Simulation summary

crystal; space group; theory; remark; magnetic moment [μB per atom]
Sr2NiOsO6; I4/m; r²SCAN; -; 0.40
SrFeO2Cl; Pnna; r²SCAN; -; 0.00
LiFe4Se4; Cmm2, no. 35; r²SCAN; -; 0.00
BiTh2ON; Cccm, no. 66; r2SCANh; -; 0.00
NaV2O4; Pmc2_1, no. 26; r2SCAN+U; -; 0.43
LuZrSn4; I4_1md, no. 109; r²SCAN; -; 0.00
NiF3; P2/m; r2SCAN+U; -; 0.25
In2Te3; P2_1/c, no. 14; r2SCAN+rVV10; -; 0.00
Rb2SiH6; Fm-3m, no. 225; r2SCAN+rVV10; -; 0.00
Na2PdBr6; C2/m; r2SCAN+rVV10; -; 0.00
SrB4O7; C2, no. 5; GGA-PBE; -; 0.00
HfNi6Si; P4/mmm, no. 123; r²SCAN; -; 0.00
Ba2PrBiO6; P21/c; GGA-PBE; 4f moments left out; 0.00
Cr2TeO6; P4_2/mnm, no. 136; r²SCAN; -; 0.00
LiI; R-3, no. 148; HSE; -; 0.00
Y3Rh9Sn3Si2; P-62m, no. 189; r²SCAN; -; 0.00